Calculated properties

r²SCAN run on Sc3Hf2TiIr6 in Cmmm finished: density of states N(E) averaged over approximately E_F ± 0.4 eV = 0.548 states/eV per atom
TPSS run on LaRuCrSi2 in I-4m2 finished: density of states N(E) averaged over approximately E_F ± 0.2 eV = 0.498 states/eV per atom, spin polarisation in the vicinity of the Fermi level = 11.72 %, largest on-site spin moment = 2.466 μ_B
MACE-MPA-0 (machine-learned potential) run on DyInSe2 in R-3m finished: formation enthalpy = -1.32 eV/atom
r²SCAN run on copper(II) oxide in P4_2/mmc, (110) biaxial strain, ε = +0.75% finished: perpendicular strain ε_⊥ along the (110) normal = -1.396 %
GGA-PBEsol run on SrMgCoGa2 in P4/mmm, spins alternating (110) planes finished: volume per atom = 20.2 Å³ per atom
GGA-PBEsol run on Ti6AlGa2N3 in C2/m, C2/m chemical order, 67% hetero-pairs finished: calculated bandgap = 0.00 eV
HSE run on Ti5WZn2 in I4/mmm (remark: doubtful: the cell is unstable against strain in DFT) finished: elastic stiffness c11 = 207.9 GPa, elastic stiffness c12 = 98.03 GPa, elastic stiffness c13 = 117.8 GPa, elastic stiffness c33 = 158.3 GPa, elastic stiffness c44 = 102.8 GPa
HSE run on TlVN2 in Fd-3m finished: lowest zone-center optical phonon frequency (negative if imaginary) = -106.6 1/cm